Within r2SCAN, the Σ3 (55-1)/(117)[1-10] asymmetric tilt grain boundary in fcc Cu (pulled along its normal at 0 K with the lateral lattice held, 53-site bicrystal 2.5 Å across at its narrowest with boundaries 13 Å apart, 450 eV cutoff, strain counted from the clean bicrystal's length, tension positive) (remark: not fully relaxed) is found to have a normal stress (at 15% strain) of 9.5 GPa and a normal stress (at 18% strain) of 8.0 GPa.